Si(100)-2×1:H, with a single H on every dimer atom, reaction Si-H* + AcOH → Si-OAc* + H2 (AcOH = acetic acid), supercell area of 1.18 nm²
functional: r2SCAN+rVV10
remark: not checked against measurements
energy of the adsorbed products relative to the separated reactants: -0.76 eV
reaction energy from the separated reactants to the separated products: -0.71 eV
energy required to desorb the gaseous product: 0.05 eV

organosilicate glass (SiCOH) with CH2 as a quarter of its bridges (modelled as Si32C16O48H32), reaction Si-O + H2O → Si-OH + H-O of one molecule with one Si-O bond, at one 1.63 Å bond picked as typical, with the attacked Si bonded to 2 O and 2 C, and the leaving O to 2 Si at an angle of 145° to the bond
functional: r2SCAN+rVV10
remark: the glass is a bond-switching model
ΔZPE of the pre-reaction complex (vs. free molecule + bare glass): 0.08 eV
zero-point contribution to the energy of reaction (referenced to the isolated molecule and pristine glass): 0.11 eV

the reaction SiH2F* → SiHF* + H* on Mo(110)
functional: rev-vdW-DF2
remark: not checked against measurements
ΔEr (each adsorbed species calculated separately): -0.38 eV

gas-phase ion-pair formation e⁻ + BH(NEtMe) → B(NEtMe)⁺ + H⁻ + e⁻
functional: CCSD(T)//ωB97X-D3(BJ)
remark: not checked against measurements
thermodynamic threshold (T = 0 K): 10.33 eV

fluorinated α-Al2O3(0001), θ(F) = 15.3 nm⁻², reaction Al* + 3 F* → Al vacancy + AlF3(g) at a top Al atom (originally bonded to 3 O and 3 F), cell area 1.37 nm²
functional: HSE06-D3(BJ)//r2SCAN+rVV10
remark: not checked against measurements
desorption energy of the volatile etch product: 4.60 eV

low quartz (silicon dioxide), missing O atom paired with an As-on-Si substitution, charge -1, atom: As with 3 O at 1.82 to 2.06 Å and 1 Si at 2.60 Å, part of the defect
functional: PBEsol ΔSCF on r2SCAN geometries
remark: such values missed their lab check
As 3d XPS chemical shift vs. As on the Si site (q = +1): -4.87 eV

cleavage of the Y–O bond by H3PO4 in water for the Y(OH)2(H2O)-OY(OH)2(H2O) cluster model of Y2O3, extra explicit waters: 3, etchant: 1 M, path: new group binds to the metal first
functional: ωB97M-V/SMD//B3LYP-D4
remark: this method missed its lab check; no saddle was found, so a constrained structure stands in for it; includes the metal's uptake of water; the metal may hold too few waters; forms with a further bridge, which can be much lower, were left out
ΔE_elec of TS1 (Y-O formation) vs. separated reactants: -214.1 kJ/mol

polar dissociation of an isolated WOS molecule to WS⁺ and O⁻ by electron impact
functional: B2GP-PLYP-D3(BJ)//ωB97X-D3(BJ)
remark: not checked against measurements; a ground state's spin is unsure; spin-contaminated
thermodynamic threshold (T = 0 K): 13.36 eV

one V adatom on freestanding monolayer h-BN with a ring vacancy of six atoms whose 6 edge atoms each bear one H, as-landed position, N_sheet = 72 with PBC
functional: HSE06+rVV10 on r2SCAN+rVV10 geometries
energy of the highest occupied state referenced to the atom-side vacuum level: -3.53 eV
E_LUMO − E_vac (atom side): -2.02 eV

Ge-doped polar orthorhombic (Pca2_1) ZrO2 with Ge on 6.25% of the cation sites and uncompensated vacancies on 3.12% of the O sites, zero external stress, one Zr30Ge2O62 SQS supercell, one domain, index 1 for the long axis and 3 for the polar axis, pointing along P relative to fluorite
functional: DFT-LDA
remark: not checked against measurements; functionals disagree widely
piezoelectric tensor component e33: -2.80 C/m2

NH2 adsorbed on the Al/Ir termination of IrAl(110)
functional: rev-vdW-DF2
net atoms-in-molecules (AIM) charge of the adsorbate: -0.59 e
work function change upon adsorption at one adsorbate per 1.02 nm²: -0.45 eV
ω_max of the adsorbate (harmonic): 3437 cm⁻¹

5-layer WS2 film in the AbA/BcB/CaC/AbA/BcB configuration, registry given bottom first, anions in caps
functional: r2SCAN+rVV10
remark: not checked against measurements
valence band edge Ev at the zone centre relative to the vacuum above the top surface: -5.410 eV
proportion of the valence-band-edge state localised in layer 1 from the bottom: 1 %
proportion of the valence-band-edge state localised in layer 2 from the bottom: 10 %
proportion of the valence-band-edge state localised in layer 3 from the bottom: 31 %
proportion of the valence-band-edge state localised in layer 4 from the bottom: 42 %
proportion of the valence-band-edge state localised in layer 5 from the bottom: 15 %

the aqueous cleavage of the Ga-As bond of Ga(OH)2(H2O)-AsH2 (a cluster model of GaAs) by HCl, 3 further explicit waters, etchant at 1 mol/L, its parts already together, direct path with no adduct
functional: PBE0-D3(BJ)/SMD//B3LYP-D4
remark: this method missed its lab check; a lower path may exist; the metal has fewer neighbors than in many solids, so may react far more easily than its film; the metal may hold too few waters; ωB97M-V's barriers on metals are below measured ones
Gibbs free energy barrier at 25 °C (largest rise from the reactants or any preceding minimum, including off-path minima): 80.7 kJ/mol
log10 of the Eyring rate constant per bond (s⁻¹) at 25 °C and 1 M preassociated etchant: -1.3

the gas-phase dissociative electron attachment e⁻ + SiH3(NHtBu) → SiH3 + NHtBu⁻
functional: B2GP-PLYP-D3(BJ)//ωB97X-D3(BJ)
remark: not checked against measurements
thermodynamic threshold (T = 0 K): 3.36 eV

a-GaZnO (Ga:Zn = 1:1), Zn atom (bonded to 5 O; to 4 O without the defect; 2.44 Å from the defect) at interstitial H (charge -1; as a hydroxyl; nearest metals Ga at 2.4 Å, Zn at 2.4 Å, Ga at 2.7 Å, Ga at 2.8 Å and Ga at 2.8 Å)
functional: LAK on r2SCAN geometries
remark: such values missed their lab check; a learned potential made the glass; metals trap two of the electrons, and in HSE06 such forms are almost never as stable as charge +1; includes a lasting rearrangement of the glass
C_Q (e²qQ/h) of ⁶⁷Zn: 22.6 MHz

dimerized (100) surface of Si0.5Ge0.5 with (2×1) periodicity and one hydrogen atom adsorbed on each dimer atom, C atom (in C7H7O; bonded to 3 C) of reacted benzaldehyde (turned into C7H7O (with H from the slab, on Si)), areal coverage of 0.82 per square nanometer
functional: HSE06 ΔSCF on r2SCAN+rVV10 geometries
remark: not checked against measurements; one random arrangement of the alloy; other products may be lower
core-level C 1s binding-energy shift (relative to C bonded to 3 C in gaseous benzaldehyde): -1.41 eV

HMe-amd adsorbed on Si-terminated NiSi2(111), HMe-amd: N,N'-dimethylacetamidine
functional: rev-vdW-DF2
remark: this method missed its lab check
adsorption energy (negative values indicate binding): -1.44 eV
formation energy relative to CH4(g), NH3(g) and H2(g): 3.10 eV

interstitially incorporated O2 molecule in amorphous InGaZnO4 prepared by melt quenching at 3 K/ps, at a void-edge site hosting molecular O2 (S = 1) at q = 0, neither O coordinated to a metal
functional: DD-PBE0
remark: a learned potential made the glass; not checked against measurements, and a related check on crystals missed; one site in one model
(2-/0) transition level below the conduction band: 0.97 eV
(-/0) acceptor level below the conduction band: 0.79 eV
(2-/-) double acceptor level below the conduction band: 1.15 eV

[Y(C2O4)(H2O)7]⁺(aq), tricapped trigonal prismatic, singlet, ligand bound by 2 carboxyl O; ligand, in any protonation state: oxalate
functional: ωB97M-V/SMD//B3LYP-D4 with no outer waters
IAO net charge q(Y): 1.41 e
intrinsic atomic orbital charge on the oxalate ligand: -1.51 e
⟨q_IAO⟩ of the H₂O ligands: 0.16 e
IAO charge on the most positive H: 0.430 e

Si3H8* → SiH3SiH2* + SiH3* over the Si-terminated (011) facet of IrSi (b < a < c)
functional: RPBE//rev-vdW-DF2
remark: not checked against measurements; an adsorbate has partly split
ΔEr (each adsorbed species calculated separately): -2.69 eV

the second transition state in the aqueous cleavage of the Si-O bond of Si(OH)3-OSn(OH)3 (a cluster model of a silicate of Sn) by water, 3 further explicit waters, in pure water, associative path; at this point: Si-O breaks
functional: B3LYP-D4/C-PCM
distance between the central Si and the leaving O: 2.262 Å
imaginary frequency magnitude: 149 cm⁻¹

amorphous-phase Ga2O3, Ga atom (bonded to 4 O; 2.57 Å from the defect) at interstitial H (charge -1; as H on metal; nearest metals Ga at 1.6 Å, Ga at 2.4 Å, Ga at 2.6 Å, Ga at 2.9 Å and Ga at 2.9 Å)
functional: r2SCAN meta-GGA
remark: such values missed their lab check; a learned potential made the glass; the structure isn't a minimum in HSE06; usually not the lowest form at this charge
⁷¹Ga NMR quadrupolar coupling parameter C_Q: 21.6 MHz
η (EFG): 0.54

Al0.75Sc0.25N in the sodium chloride structure with Ca occupying 12.5% of the cation positions and 4.17% of the N positions left vacant to balance the charge, no applied stress, one SQS realization with cell contents Al30Sc12Ca6N46
functional: r2SCAN meta-GGA
remark: not checked against measurements
lattice constant a: 4.293 Å

AlN(10-10) fully covered by NH2 on the top Al sites and H on the top N sites, one per site, reaction N-H* + N-AlMeCl* → (N)2AlCl* + CH4 (later ligand exchange; following N-H* + AlMe2Cl → N-AlMeCl* + CH4; the grafted Al is bonded to one N and one NH2 of the surface), surface supercell of 0.93 nm²
functional: transition-state theory on ωB97M-V//r2SCAN+rVV10
remark: r2SCAN+rVV10 missed its lab check on barriers; may be largely strain
log10(k/s⁻¹) at 100 °C: -10.7
log10(k/s⁻¹) at 200 °C: -5.8
log10(k/s⁻¹) at 300 °C: -2.5
log10(k/s⁻¹) at 400 °C: -0.2